Simulation summary

compound	symmetry	system	method	remark	result
sapphire (alumina)	-	Mo incorporated on the Al sublattice (MoAl), charge +2, spin 1/2, about C1 symmetry, nucleus: O with 3 Al at 1.89 to 2.06 Å and 1 Mo at 1.90 Å, 1.9 Å from the atom with the most spin	DD-PBE0 on HSE06 geometries	-	¹⁷O hyperfine coupling (A_xx + A_yy + A_zz)/3 -2.35 MHz; anisotropic ¹⁷O hyperfine coupling constant b (A∥ = a + 2b) -10.5 MHz; ¹⁷O nuclear quadrupole coupling e²Qq/h -2.02 MHz; spin density integrated over the atom's Voronoi cell 0.058 electrons
HfZrO4	Pc	Co on Hf's site, polar orthorhombic phase, Hf and Zr in alternate (001) planes, charge -1, spin 2, about C1 symmetry, nucleus: O with 1 Hf at 2.10 Å, 2 Zr at 2.11 to 2.23 Å and 1 Co at 2.22 Å, 2.22 Å from the atom with the most spin	r2SCAN on HSE06 geometries	in a test radical the isotropic part was over 25% off the all-electron value	¹⁷O hyperfine coupling (A_xx + A_yy + A_zz)/3 -10.6 MHz; anisotropic ¹⁷O hyperfine coupling constant b (A∥ = a + 2b) -3.84 MHz
HfO2	Pca21	Sc on Hf's site next to Si on Hf's site, charge -2, spin 1/2, about C1 symmetry, nucleus: O with 1 Si at 1.70 Å and 2 Hf at 2.09 to 2.24 Å, 1.7 Å from the atom with the most spin	HSE06	the electron may be partly the host's own	¹⁷O hyperfine coupling (A_xx + A_yy + A_zz)/3 -38.7 MHz; anisotropic ¹⁷O hyperfine coupling constant b (A∥ = a + 2b) -6.53 MHz; spin density integrated over the atom's Voronoi cell 0.040 electrons; atomic s spin population ρ_s (PAW sphere) 0.004 electrons; p contribution to the site's PAW-sphere spin magnetisation 0.028 electrons
β-gallium oxide	C2/m, no. 12	Li–N complex (LiGa–NO), charge +2, spin 1/2, on the Ga site with 4 O at a mean 1.84 Å and the O site with 3 Ga at a mean 1.87 Å, about C1 symmetry, nucleus: O with 4 Ga at 1.88 to 2.10 Å, 3.63 Å from the atom with the most spin	PBEsol on HSE06 geometries	-	¹⁷O hyperfine coupling (A_xx + A_yy + A_zz)/3 -9.80 MHz; anisotropic ¹⁷O hyperfine coupling constant b (A∥ = a + 2b) -1.47 MHz; ¹⁷O nuclear quadrupole coupling e²Qq/h -2.45 MHz; spin density integrated over the atom's Voronoi cell 0.009 electrons
monoclinic ZrO2	P21/c	Pd on Zr's site, charge +1, spin 1/2, about C1 symmetry, nucleus: O with 3 Zr at 2.05 to 2.21 Å, 2.76 Å from the atom with the most spin	HSE06	a lower, rearranged state exists	¹⁷O hyperfine coupling (A_xx + A_yy + A_zz)/3 -8.60 MHz; anisotropic ¹⁷O hyperfine coupling constant b (A∥ = a + 2b) -7.78 MHz; spin density integrated over the atom's Voronoi cell 0.044 electrons; atomic s spin population ρ_s (PAW sphere) 0.001 electrons; p contribution to the site's PAW-sphere spin magnetisation 0.040 electrons
quartz-type germanium dioxide	-	Hf–Hf complex (HfGe–HfGe), charge +1, spin 1/2, about C1 symmetry, nucleus: O with 2 Hf at 2.09 to 2.13 Å, with the most spin	HSE06	a lower, rearranged state exists	¹⁷O hyperfine coupling (A_xx + A_yy + A_zz)/3 -44.1 MHz; anisotropic ¹⁷O hyperfine coupling constant b (A∥ = a + 2b) -126 MHz; ¹⁷O nuclear quadrupole coupling e²Qq/h -14.7 MHz; asymmetry parameter η 0.29; spin density integrated over the atom's Voronoi cell 0.865 electrons; atomic s spin population ρ_s (PAW sphere) 0.012 electrons
α-quartz silica	-	C–K complex (C_O–K_i), charge +1, spin 1, about C1 symmetry, nucleus: O with 2 Si at 1.62 to 1.63 Å and 1 K at 3.21 Å, 2.74 Å from the atom with the most spin	DD-PBE0 on HSE06 geometries	-	¹⁷O hyperfine coupling (A_xx + A_yy + A_zz)/3 -12.5 MHz; anisotropic ¹⁷O hyperfine coupling constant b (A∥ = a + 2b) -1.58 MHz; ¹⁷O nuclear quadrupole coupling e²Qq/h -5.36 MHz; spin density integrated over the atom's Voronoi cell 0.026 electrons
cubic Y2O3	Ia-3	Mn on Y's site, charge +1, spin 3/2, on the Y site with 6 O at a mean 2.28 Å, about S6 symmetry, nucleus: O with 1 Mn at 2.00 Å and 3 Y at 2.34 to 2.36 Å, 2.0 Å from the atom with the most spin, mean of 6 alike	r2SCAN on HSE06 geometries	in a test radical the isotropic part was over 25% off the all-electron value	¹⁷O hyperfine coupling (A_xx + A_yy + A_zz)/3 -0.67 MHz; anisotropic ¹⁷O hyperfine coupling constant b (A∥ = a + 2b) 3.47 MHz
magnesium oxide (MgO)	Fm-3m, no. 225	Rh incorporated on the Mg sublattice (RhMg), charge 0, spin 1/2, about D4h symmetry, nucleus: O with 5 Mg at 2.09 to 2.13 Å and 1 Rh at 2.12 Å, 2.12 Å from the atom with the most spin, mean of 4 alike	PBEsol on HSE06 geometries	-	¹⁷O hyperfine coupling (A_xx + A_yy + A_zz)/3 -10.6 MHz; anisotropic ¹⁷O hyperfine coupling constant b (A∥ = a + 2b) -2.17 MHz; ¹⁷O nuclear quadrupole coupling e²Qq/h -3.90 MHz; spin density integrated over the atom's Voronoi cell 0.009 electrons